Computed values

compound  case  method  remark  result
amorphous ternary oxide containing gallium and zinc in a mole ratio of 1 to 5  Ga atom (neighbours O at 1.88, 1.88 and 1.91 Å; H at 2.15 Å; nearest metal Zn at 2.86 Å; 1.57 Å from the defect) with the most spin in its sphere at an O vacancy holding one H (charge 0; as H on metal; the missing O was bonded to 1 Ga and 2 Zn; nearest metals Ga at 1.6 Å, Zn at 1.9 Å, Zn at 1.9 Å, Zn at 2.9 Å and Ga at 3.2 Å)  r²SCAN  a learned potential made the glass; it may ionize in a larger cell; this form is never the stable one in HSE06  net s spin on the atom (in its PAW sphere) 0.089 electrons; net p spin on the atom (in its PAW sphere) 0.074 electrons; net d spin on the atom (in its PAW sphere) 0.005 electrons
amorphous Ga2O3  H atom (neighbours Ga at 1.56 Å (which has 2 O); nearest O at 2.41 and 2.59 Å) at an O vacancy with one H 2.1 Å away (charge 0; as H on metal; the missing O was bonded to 3 Ga; the metals nearest to the vacant site are Ga at 1.1 Å, Ga at 1.8 Å, Ga at 3.0 Å, Ga at 3.5 Å and Ga at 3.7 Å)  LAK on r2SCAN geometries  a learned potential made the glass; this form is never the stable one in HSE06  net s spin on the atom (in its PAW sphere) 0.077 electrons
amorphous In-Ga-Zn oxide (In:Ga:Zn = 1:1:2)  O atom (neighbours Zn at 1.96 Å (which has 3 O), Zn at 2.02 Å (4 O), In at 2.19 Å (6 O), Ga at 2.23 Å (6 O), In at 2.37 Å (4 O); 3.15 Å from the defect) at an O vacancy with one H 3.1 Å away (charge 0; as H on metal; the missing O was bonded to 2 Ga and 1 Zn; the metals nearest to the vacant site are In at 1.9 Å, Zn at 2.2 Å, Ga at 2.7 Å, In at 3.0 Å and Ga at 3.1 Å)  HSE06 on r2SCAN geometries  a learned potential made the glass; it may ionize in a larger cell; this form is never the stable one in HSE06  net s spin on the atom (in its PAW sphere) 0.012 electrons; net p spin on the atom (in its PAW sphere) 0.091 electrons
amorphous In₂O₃  O atom (neighbours In at 2.10 Å (which has 4 O), In at 2.14 Å (6 O), In at 2.17 Å (5 O), In at 2.52 Å (6 O); 2.51 Å from the defect) at an O vacancy with one H 3.3 Å away (charge 0; as H on metal; the missing O was bonded to 3 In; the metals nearest to the vacant site are In at 1.6 Å, In at 2.1 Å, In at 2.4 Å, In at 3.1 Å and In at 3.8 Å)  HSE06 on r2SCAN geometries  a learned potential made the glass; this form is never the stable one in HSE06  net s spin on the atom (in its PAW sphere) 0.008 electrons; net p spin on the atom (in its PAW sphere) 0.055 electrons
amorphous In-Ga-Zn oxide (In:Ga:Zn = 2:1:3)  H atom (neighbours Zn at 1.62 Å (which has 3 O), In at 1.84 Å (4 O); nearest O at 2.44 and 2.70 Å) at an O vacancy with one H 2.9 Å away (charge 0; as H on metal; the missing O was bonded to 3 In; the metals nearest to the vacant site are In at 2.1 Å, In at 2.5 Å, In at 2.6 Å, Ga at 2.7 Å and Ga at 3.1 Å)  r²SCAN  a learned potential made the glass; the structure isn't a minimum in HSE06; it may ionize in a larger cell; this form is never the stable one in HSE06  net s spin on the atom (in its PAW sphere) 0.009 electrons
amorphous In-Ga-Zn oxide (In:Ga:Zn = 10:1:1)  In atom (neighbours O at 2.05, 2.10, 2.12 and 2.16 Å; nearest metal In at 3.13 Å; 2.19 Å from the defect) at an O vacancy (charge +1; the missing O was bonded to 3 In; nearest metals In at 2.2 Å, In at 2.3 Å, In at 2.8 Å, Zn at 3.6 Å and In at 3.7 Å)  HSE06 on r2SCAN geometries  a learned potential made the glass; it may ionize in a larger cell; this form is never the stable one in HSE06  net s spin on the atom (in its PAW sphere) 0.036 electrons; net p spin on the atom (in its PAW sphere) 0.024 electrons; net d spin on the atom (in its PAW sphere) 0.013 electrons
amorphous ternary oxide containing gallium and zinc in a mole ratio of 1 to 2  O atom (neighbours Ga at 1.83 Å (which has 3 O), Ga at 1.88 Å (4 O), Zn at 1.96 Å (4 O); 3.01 Å from the defect) at an O vacancy holding one H (charge 0; as H on metal; the missing O was bonded to 2 Ga and 1 Zn; nearest metals Zn at 1.7 Å, Ga at 2.1 Å, Ga at 2.1 Å, Ga at 3.4 Å and Zn at 3.4 Å)  LAK on r2SCAN geometries  a learned potential made the glass; it may ionize in a larger cell; this form is never the stable one in HSE06  net s spin on the atom (in its PAW sphere) 0.007 electrons; net p spin on the atom (in its PAW sphere) 0.042 electrons
amorphous InGaZnO4  H atom (neighbours Ga at 1.59 Å (which has 3 O), Zn at 1.88 Å (3 O); nearest O at 2.64 and 2.76 Å) at an O vacancy with one H 3.5 Å away (charge 0; as H on metal; the missing O was bonded to 1 In, 1 Ga and 2 Zn; the metals nearest to the vacant site are Zn at 1.6 Å, Ga at 2.1 Å, Zn at 2.2 Å, Zn at 2.2 Å and Zn at 3.6 Å)  HSE06 on r2SCAN geometries  a learned potential made the glass; this form is never the stable one in HSE06  net s spin on the atom (in its PAW sphere) 0.001 electrons
amorphous 1:3:2 indium-gallium-zinc oxide  O atom (neighbours Ga at 1.86 Å (which has 4 O), Ga at 1.96 Å (5 O), Ga at 1.98 Å (4 O); 5.26 Å from the defect) at an O vacancy (charge +1; the missing O was bonded to 3 Ga; nearest metals Ga at 2.1 Å, Ga at 2.5 Å, Ga at 2.6 Å, Zn at 2.7 Å and Ga at 3.5 Å)  HSE06 on r2SCAN geometries  a learned potential made the glass; this form is never the stable one in HSE06  net s spin on the atom (in its PAW sphere) 0.010 electrons; net p spin on the atom (in its PAW sphere) 0.094 electrons
amorphous ternary oxide containing indium and gallium in a mole ratio of 1 to 2  In atom (neighbours O at 2.07, 2.15, 2.23 and 2.27 Å; nearest metal Ga at 3.15 Å; 5.0 Å from the defect) at an O vacancy holding one H (charge 0; as H on metal; the missing O was bonded to 3 Ga; nearest metals Ga at 1.6 Å, Ga at 2.2 Å, Ga at 2.6 Å, Ga at 2.8 Å and Ga at 3.1 Å)  r²SCAN  a learned potential made the glass; this form is never the stable one in HSE06  net s spin on the atom (in its PAW sphere) 0.060 electrons; net p spin on the atom (in its PAW sphere) 0.041 electrons; net d spin on the atom (in its PAW sphere) 0.009 electrons
amorphous 3:1:2 indium-gallium-zinc oxide  H atom (neighbours Ga at 1.65 Å (which has 4 O), In at 2.38 Å (3 O); nearest O at 2.71 and 2.73 Å) at an O vacancy holding one H (charge 0; as H on metal; the missing O was bonded to 2 In and 1 Ga; nearest metals Ga at 1.8 Å, In at 2.4 Å, In at 2.5 Å, Ga at 3.1 Å and Zn at 3.2 Å)  LAK on r2SCAN geometries  a learned potential made the glass; it may ionize in a larger cell; this form is never the stable one in HSE06  net s spin on the atom (in its PAW sphere) 0.025 electrons
amorphous ternary oxide containing indium and gallium in a mole ratio of 2 to 1  Ga atom (neighbours O at 1.85, 1.86 and 1.88 Å; H at 1.59 Å; nearest metal Ga at 3.04 Å; 1.59 Å from the defect) at an O vacancy with one H 2.7 Å away (charge 0; as H on metal; the missing O was bonded to 2 In and 2 Ga; the metals nearest to the vacant site are In at 1.9 Å, Ga at 2.1 Å, In at 2.2 Å, Ga at 2.5 Å and Ga at 3.6 Å)  LAK on r2SCAN geometries  a learned potential made the glass; this form is never the stable one in HSE06  net s spin on the atom (in its PAW sphere) 0.004 electrons; net p spin on the atom (in its PAW sphere) 0.012 electrons; net d spin on the atom (in its PAW sphere) 0.003 electrons
amorphous 3:2:1 indium-gallium-zinc oxide  Ga atom (neighbours O at 1.85, 1.85 and 1.90 Å; nearest metal Ga at 3.03 Å; 2.02 Å from the defect) with the most spin in its sphere at an O vacancy holding one H (charge 0; as H on metal; the missing O was bonded to 2 In, 1 Ga and 1 Zn; nearest metals Zn at 1.9 Å, Ga at 2.0 Å, In at 2.5 Å, In at 3.0 Å and In at 3.6 Å)  LAK on r2SCAN geometries  a learned potential made the glass; it may ionize in a larger cell; this form is never the stable one in HSE06  net s spin on the atom (in its PAW sphere) 0.137 electrons; net p spin on the atom (in its PAW sphere) 0.106 electrons; net d spin on the atom (in its PAW sphere) 0.004 electrons
amorphous 2:1:1 indium-gallium-zinc oxide  O atom (neighbours Ga at 1.92 Å (which has 4 O), Zn at 2.13 Å (4 O), Zn at 2.13 Å (4 O), In at 2.28 Å (4 O); 4.52 Å from the defect) at an O vacancy (charge +1; the missing O was bonded to 2 In, 1 Ga and 1 Zn; nearest metals Ga at 2.2 Å, Zn at 2.2 Å, In at 2.4 Å, In at 2.7 Å and In at 3.2 Å)  LAK on r2SCAN geometries  a learned potential made the glass; this form is never the stable one in HSE06  net s spin on the atom (in its PAW sphere) 0.007 electrons; net p spin on the atom (in its PAW sphere) 0.047 electrons
amorphous 1:4:1 indium-gallium-zinc oxide  Zn atom (neighbours O at 1.95, 1.99 and 2.07 Å; nearest metal Ga at 2.84 Å; 1.66 Å from the defect) at an O vacancy (charge +1; the missing O was bonded to 2 Ga and 1 Zn; nearest metals Ga at 1.7 Å, Zn at 1.7 Å, Ga at 2.9 Å, Ga at 3.1 Å and Ga at 3.3 Å)  HSE06 on r2SCAN geometries  a learned potential made the glass; this form is never the stable one in HSE06  net s spin on the atom (in its PAW sphere) 0.022 electrons; net p spin on the atom (in its PAW sphere) 0.021 electrons; net d spin on the atom (in its PAW sphere) 0.016 electrons
amorphous In-Zn oxide (In:Zn = 1:1)  H atom (neighbours Zn at 1.68 Å (which has 3 O), In at 2.04 Å (5 O); nearest O at 2.72 and 2.87 Å) at an O vacancy holding one H (charge 0; as H on metal; the missing O was bonded to 2 In and 1 Zn; nearest metals Zn at 1.9 Å, In at 2.1 Å, In at 2.9 Å, In at 3.2 Å and In at 3.4 Å)  HSE06 on r2SCAN geometries  a learned potential made the glass; it may ionize in a larger cell; this form is never the stable one in HSE06  net s spin on the atom (in its PAW sphere) 0.012 electrons